First-principles data

α-cristobalite SiO₂(101) surface with 4.9 single silanol groups per nm², band of the antisymmetric C-H stretch of CH3 bonded to N (the higher in wavenumber of 2 such; 6 modes per cell) at the reacting site after the step Ge-O-H* + Hf(NMe2)4 → Ge-O-Hf(NMe2)3* + HNMe2 (earlier: GeCl4 binds at O-H and loses Cl as HCl, then H2O replaces the grafted group's Cl with OH, releasing HCl (three times)), supercell cross-section 1.6 nm²; DFT (PBEsol) (remark: the product may have lower forms); mean length of the stretching bonds 1.105 Å